DFT results

Ir4MgBa2Ge4 (No. 63), at the r2SCAN equilibrium geometry, lattice constants ordered b < a < c | HSE06 + Boltzmann transport with a constant mean free path (remark: the same calculation in r2SCAN missed its lab check; so anisotropic that a polycrystal's value can lie far from the mean) | apparent carrier density from the size of the mean Hall coefficient at 295 K: 0.706 ×10²² cm⁻³ | Hall mobility at 295 K per nm of mean free path: 2.57 cm²/(V s)
TlPd5Se (No. 123), r2SCAN-relaxed structure | PBEsol + Boltzmann transport with a constant mean free path (remark: the same calculation in r2SCAN missed its lab check) | apparent carrier density from the size of the mean Hall coefficient at 295 K: 2.24 ×10²² cm⁻³ | Hall mobility at 295 K per nm of mean free path: 1.48 cm²/(V s)
ScIr3B4 (P63/m), r2SCAN structure | LAK + Boltzmann transport with a constant mean free path (remark: the same calculation in r2SCAN missed its lab check) | apparent carrier density from the size of the mean Hall coefficient at 295 K: 0.233 ×10²² cm⁻³ | Hall mobility at 295 K per nm of mean free path: 4.74 cm²/(V s)
In5RhLa (No. 123), r2SCAN-relaxed structure | r2SCAN + Boltzmann transport with a constant mean free path (remark: this method missed its lab check; the bands' parts of the mean Hall coefficient nearly cancel, so unequal scattering could change even its sign) | apparent carrier density from the size of the mean Hall coefficient at 295 K: 11.4 ×10²² cm⁻³ | Hall mobility at 295 K per nm of mean free path: 0.299 cm²/(V s)
Ti6O (No. 163), r2SCAN-relaxed structure | PBEsol + Boltzmann transport with a constant mean free path (remark: the same calculation in r2SCAN missed its lab check) | apparent carrier density from the size of the mean Hall coefficient at 295 K: 2.04 ×10²² cm⁻³ | Hall mobility at 295 K per nm of mean free path: 1.21 cm²/(V s)
Lu2Pd2Pb (P4/mbm), r2SCAN structure | PBEsol + Boltzmann transport with a constant mean free path (remark: the same calculation in r2SCAN missed its lab check) | apparent carrier density from the size of the mean Hall coefficient at 295 K: 16.7 ×10²² cm⁻³ | Hall mobility at 295 K per nm of mean free path: 0.263 cm²/(V s)
NiAs-type nickel bismuthide, r2SCAN-relaxed structure | r2SCAN+SOC + Boltzmann transport with a constant mean free path (remark: the same calculation in r2SCAN missed its lab check) | apparent carrier density from the size of the mean Hall coefficient at 295 K: 7.26 ×10²² cm⁻³ | Hall mobility at 295 K per nm of mean free path: 0.855 cm²/(V s)
V3B4 (Immm), r2SCAN structure, axes a < b < c | r2SCAN + Boltzmann transport with a constant mean free path (remark: this method missed its lab check) | apparent carrier density from the size of the mean Hall coefficient at 295 K: 4.39 ×10²² cm⁻³ | Hall mobility at 295 K per nm of mean free path: 1.52 cm²/(V s)
antiperovskite Sc3InC (Pm-3m), r2SCAN structure | HSE06 + Boltzmann transport with a constant mean free path (remark: the same calculation in r2SCAN missed its lab check; its Fermi surface is small, so slight doping could change this greatly) | apparent carrier density from the size of the mean Hall coefficient at 295 K: 0.0381 ×10²² cm⁻³ | Hall mobility at 295 K per nm of mean free path: 7.45 cm²/(V s)
GaZr2 (No. 140), r2SCAN-relaxed structure | HSE06 + Boltzmann transport with a constant mean free path (remark: the same calculation in r2SCAN missed its lab check) | apparent carrier density from the size of the mean Hall coefficient at 295 K: 3.39 ×10²² cm⁻³ | Hall mobility at 295 K per nm of mean free path: 1.47 cm²/(V s)
Ni4YSi (No. 65), r²SCAN meta-GGA geometry, axes labelled b, a, c from longest to shortest | PBEsol + Boltzmann transport with a constant mean free path (remark: the same calculation in r2SCAN missed its lab check) | apparent carrier density from the size of the mean Hall coefficient at 295 K: 25.6 ×10²² cm⁻³ | Hall mobility at 295 K per nm of mean free path: 0.221 cm²/(V s)
zirconium silicon telluride (No. 129), r2SCAN-relaxed structure | LAK + Boltzmann transport with a constant mean free path (remark: the same calculation in r2SCAN missed its lab check; without dispersion, so weakly bound layers or chains may lie too far apart; so anisotropic that a polycrystal's value can lie far from the mean) | apparent carrier density from the size of the mean Hall coefficient at 295 K: 0.708 ×10²² cm⁻³ | Hall mobility at 295 K per nm of mean free path: 3.03 cm²/(V s)
InLi2 (No. 63), r²SCAN meta-GGA geometry, axes labelled b, a, c from longest to shortest | r2SCAN + Boltzmann transport with a constant mean free path (remark: this method missed its lab check) | apparent carrier density from the size of the mean Hall coefficient at 295 K: 2.42 ×10²² cm⁻³ | Hall mobility at 295 K per nm of mean free path: 1.63 cm²/(V s)
Be12Nb (No. 139), r2SCAN-relaxed structure | HSE06 + Boltzmann transport with a constant mean free path (remark: the same calculation in r2SCAN missed its lab check) | apparent carrier density from the size of the mean Hall coefficient at 295 K: 1.08 ×10²² cm⁻³ | Hall mobility at 295 K per nm of mean free path: 3.54 cm²/(V s)
Mo3S3Br (R-3), r2SCAN structure | r2SCAN + Boltzmann transport with a constant mean free path (remark: this method missed its lab check; the bands' parts of the mean Hall coefficient nearly cancel, so unequal scattering could change even its sign) | apparent carrier density from the size of the mean Hall coefficient at 295 K: 4.42 ×10²² cm⁻³ | Hall mobility at 295 K per nm of mean free path: 0.379 cm²/(V s)
tetragonal Nb5Ge3, r2SCAN-relaxed structure | PBEsol + Boltzmann transport with a constant mean free path (remark: the same calculation in r2SCAN missed its lab check) | apparent carrier density from the size of the mean Hall coefficient at 295 K: 1.33 ×10²² cm⁻³ | Hall mobility at 295 K per nm of mean free path: 2.20 cm²/(V s)
Sn3PdBa (No. 107), r2SCAN-relaxed structure | PBEsol + Boltzmann transport with a constant mean free path (remark: the same calculation in r2SCAN missed its lab check) | apparent carrier density from the size of the mean Hall coefficient at 295 K: 4.78 ×10²² cm⁻³ | Hall mobility at 295 K per nm of mean free path: 0.675 cm²/(V s)
Sn4RuLi (No. 140), r2SCAN-relaxed structure | PBEsol + Boltzmann transport with a constant mean free path (remark: the same calculation in r2SCAN missed its lab check; so anisotropic that a polycrystal's value can lie far from the mean) | apparent carrier density from the size of the mean Hall coefficient at 295 K: 0.662 ×10²² cm⁻³ | Hall mobility at 295 K per nm of mean free path: 4.67 cm²/(V s)
Cu2ZnGeTe4 (I-42m), r2SCAN structure | r2SCAN + Boltzmann transport with a constant mean free path (remark: this method missed its lab check; without dispersion, so weakly bound layers or chains may lie too far apart; its Fermi surface is small, so slight doping could change this greatly; it has a gap, or nearly one, in some functional, so may be no metal; the bands' parts of the mean Hall coefficient nearly cancel, so unequal scattering could change even its sign) | apparent carrier density from the size of the mean Hall coefficient at 295 K: 0.134 ×10²² cm⁻³ | Hall mobility at 295 K per nm of mean free path: 0.834 cm²/(V s)
Os3MgB4 (No. 63), r²SCAN geometry, a < c < b setting | LAK + Boltzmann transport with a constant mean free path (remark: the same calculation in r2SCAN missed its lab check; so anisotropic that a polycrystal's value can lie far from the mean) | apparent carrier density from the size of the mean Hall coefficient at 295 K: 20.2 ×10²² cm⁻³ | Hall mobility at 295 K per nm of mean free path: 0.177 cm²/(V s)
SnIrHf (No. 189), r2SCAN-relaxed structure | PBEsol + Boltzmann transport with a constant mean free path (remark: the same calculation in r2SCAN missed its lab check; so anisotropic that a polycrystal's value can lie far from the mean; numerically unsure, as it hardly conducts in one direction) | apparent carrier density from the size of the mean Hall coefficient at 295 K: 0.193 ×10²² cm⁻³
L21 GaVNi2, r2SCAN-relaxed structure | r2SCAN+SOC + Boltzmann transport with a constant mean free path (remark: the same calculation in r2SCAN missed its lab check; the lattice has imaginary phonons at 295 K in one or more functionals) | apparent carrier density from the size of the mean Hall coefficient at 295 K: 2.41 ×10²² cm⁻³ | Hall mobility at 295 K per nm of mean free path: 2.31 cm²/(V s)
AlY2 (No. 62), at the r2SCAN equilibrium geometry, lattice constants ordered b < a < c | LAK + Boltzmann transport with a constant mean free path (remark: the same calculation in r2SCAN missed its lab check) | apparent carrier density from the size of the mean Hall coefficient at 295 K: 3.86 ×10²² cm⁻³ | Hall mobility at 295 K per nm of mean free path: 0.630 cm²/(V s)
CdZr2 (No. 139), r2SCAN-relaxed structure | PBEsol + Boltzmann transport with a constant mean free path (remark: the same calculation in r2SCAN missed its lab check) | apparent carrier density from the size of the mean Hall coefficient at 295 K: 2.99 ×10²² cm⁻³ | Hall mobility at 295 K per nm of mean free path: 1.60 cm²/(V s)